Calculated properties

N on S's site in free-standing monolayer 1T-SnS2; rev-vdW-DF2 (remark: such values missed their lab check); ε(2+/0) − Ev: -0.08 eV; Ec − ε(2+/0): 1.57 eV; CTL (+2/0) w.r.t. vacuum: -7.03 eV
zinc-blende ZnS (F-43m), Mo on Zn's site; r²SCAN with HSE06 band edges (remark: less sure for a partly filled d or f shell; the host's gap may be too narrow); ε(2+/+) − Ev: 1.28 eV; Ec − ε(2+/+): 2.10 eV; ε(+/0) − Ev: 2.08 eV; Ec − ε(+/0): 1.30 eV
diamond cubic Si (Fd-3m), N–Au complex (N_Si–Au_Si), lowest-energy structure taken separately for each charge; HSE (remark: the spin is unsure); ε(0/-) − Ev: 0.74 eV; pressure coefficient of ε(0/-1) − EV: 0 meV/GPa; rate of change with pressure of EC − ET for the (0/-1) level: -18 meV/GPa
monoclinic InGaZnO4 (P2/m), O–Hf complex (O_i–Hf_In), cation-ordered structure, In site coordinated by 6 O, average distance 2.19 Å, total magnetic moment 1 μB for q = +2 and 0 μB for q = +1; HISS (remark: this method missed its lab check); ε(2+/+) − Ev: 0.99 eV; Ec − ε(2+/+): 3.05 eV